Calculated properties

Formula & Space group & System & Method & Result \\
\hline
monoclinic KCrSnS$_4$ & Pm, no. 6 & temperature: 600 K & DFT-r2SCAN & median speed (heat carriers along the best direction) 2.4 km/s; median lifetime (heat carriers along the best direction) 2.5 ps \\
tetragonal Ba$_2$SnO$_2$Se$_2$ & I4/mmm, no. 139 & temperature: 300 K & DFT-r2SCAN & median speed (heat carriers along the worst direction) 1.3 km/s; median lifetime (heat carriers along the worst direction) 28 ps \\
Mo$_{2}$DyCsO$_{8}$ & P2/c, no. 13 & 300 K & DFT-r2SCAN & median speed (heat carriers along the worst direction) 0.94 km/s; median lifetime (heat carriers along the worst direction) 4.4 ps \\
orthorhombic Sm(SeO$_3$)Cl & Pnma, no. 62 & temperature: 300 K & DFT-r2SCAN & median speed (heat carriers along the best direction) 2.3 km/s; median lifetime (heat carriers along the best direction) 4.9 ps \\
orthorhombic Cs$_2$CoS$_2$ & Ibam, no. 72 & temperature: 300 K & r2SCAN+rVV10 & median speed (heat carriers along the best direction) 1.5 km/s; median lifetime (heat carriers along the best direction) 5.9 ps \\
triclinic BaCoNb$_2$O$_8$ & P$\bar{1}$, no. 2 & temperature: 600 K & r2SCAN+U & median speed (heat carriers along the worst direction) 1.3 km/s; median lifetime (heat carriers along the worst direction) 1.1 ps \\
hexagonal SbPoCl & P6$_3$mc, no. 186 & temperature: 300 K & r2SCAN+rVV10 & median speed (heat carriers along the best direction) 1.1 km/s; median lifetime (heat carriers along the best direction) 9.1 ps \\
orthorhombic BaAl$_2$S$_4$ & Cccm, no. 66 & temperature: 600 K & r2SCAN+rVV10 & median speed (heat carriers along the best direction) 2.9 km/s; median lifetime (heat carriers along the best direction) 2.3 ps \\